1. silicon monovacancy near the interface of HfO2 with the (001) face of silicon, 8.5 Å into the Si from interface 2, the lower (001) face of Si against HfO2, at a site bonded to 4 Si: HSE06 hybrid DFT (remark: one site in one model) net spin moment (charge state +1) 1 μB, shortest distance across the vacancy, Si-Si (charge state +1) 2.93 Å, largest Hirshfeld spin of one atom, on Si (charge state +1) 0.45 μB
2. O atom in an interstitial position near the boundary between orthorhombic Hf0.5Zr0.5O2(100) and amorphous SiO2, 0.1 Å into the orthorhombic Hf0.5Zr0.5O2 from interface 1, bonded to 2 Hf + 1 Zr at charge +1, bonded to 1 Hf + 1 Si + 1 Zr at charge -2: HSE06 hybrid DFT (remark: one site in one model; the defect moves or rebonds away from this site) net spin moment (charge state -1) 1 μB, length of the O atom's shortest bond, to Si (charge state -1) 1.631 Å, intrinsic atomic orbital (IAO) charge of the O atom (charge state -1) -0.82 e, largest Hirshfeld spin of one atom, on O (charge state -1) 0.78 μB
3. defect complex V_O + 2 H near the heterointerface of an amorphous HfO2 film on amorphous SiO2, in the amorphous HfO2, 2.0 Å away from interface 1: HSE06 hybrid DFT (remark: one site in one model) net spin moment (charge state +1) 1 μB, largest Hirshfeld spin of one atom, on Hf (charge state +1) 0.33 μB
4. interstitial H near the interface of SiO2 on 4H-SiC(11-20), 2.2 Å into the amorphous SiO2 from interface 1, bonded to 1 O at charge +1, bonded to 1 O at charge -1: HSE06 hybrid DFT (remark: one site in one model; the H stays a proton, with its electrons on the stack's own atoms; its depth differs with its charge) net spin moment (charge state -1) 0.00 μB, length of the H atom's shortest bond, to O (charge state -1) 0.977 Å, intrinsic atomic orbital (IAO) charge of the H atom (charge state -1) 0.39 e
5. interstitial O in the near-interface region of the Al2O3/Ga-terminated GaAs(001) system, 2.4 Å into the GaAs from interface 2, the lower cation-terminated (001) face of GaAs against Al2O3, bonded to 1 As + 1 Ga at charge 0, bonded to 4 Ga at charge -2: HSE06 hybrid DFT (remark: one site in one model; its depth differs with its charge) net spin moment (charge state -1) 1 μB, length of the O atom's shortest bond, to Ga (charge state -1) 1.910 Å, intrinsic atomic orbital (IAO) charge of the O atom (charge state -1) -0.80 e, largest Hirshfeld spin of one atom, on As (charge state -1) 0.26 μB
6. an N vacancy near the interface of SiO2 on the polar faces of Al0.25Ga0.75N, 5.9 Å into the Al0.25Ga0.75N from interface 2, the N face, (000-1), of Al0.25Ga0.75N against SiO2, at a site bonded to 2 Al + 2 Ga: HSE06 hybrid DFT (remark: one site in one model) net spin moment (charge state -1) 0.00 μB, shortest distance across the vacancy, Al-Ga (charge state -1) 2.68 Å
7. interstitial H near the interface of ZrO2/SiO2 on Si(001), 1.4 Å from the second SiO2/ZrO2 interface, numbered 3, into amorphous ZrO2, charge +1 bonded to 1 O, charge -1 bonded to 2 Zr: HSE06 hybrid DFT (remark: one site in one model; the H stays a proton, with its electrons on the stack's own atoms) net spin moment (charge state 0) 1 μB, length of the H atom's shortest bond, to O (charge state 0) 0.973 Å, intrinsic atomic orbital (IAO) charge of the H atom (charge state 0) 0.38 e, largest Hirshfeld spin of one atom, on Zr (charge state 0) 0.56 μB
8. O_i near the a-Al2O3/a-InGaZnO4 interface, on the a-Al2O3 side, 0.9 Å from interface 2, bonds: 2 O at charge +2, 3 Al at charge -2: HSE06 hybrid DFT (remark: one site in one model) net spin moment (charge state -2) 0.00 μB, length of the O atom's shortest bond, to Al (charge state -2) 1.817 Å, intrinsic atomic orbital (IAO) charge of the O atom (charge state -2) -0.90 e